DFT results

Formula	System	Functional	Remark	Bond distance R(Cu–H) [angstrom]	Minimum Cu–Cu bond length [angstrom]	Longest Cu–Cu bond [angstrom]	Cu–Ge bond length to the adsorbate [angstrom]
uncovered (111) face of copper	surface Cu atom (bonded to H and 9 Cu, and to Ge of the adsorbate; 0.1 Å above the adsorbate-free surface's top heavy atom; one of 2 alike) beside intact adsorbed Ge2H6, coverage 1.14 × 10¹⁴ cm⁻²	r2SCAN+rVV10	partly dissociated, with a bond stretched by over 18%; at best metastable, as a reacted form is lower	1.68	2.46	2.59	2.39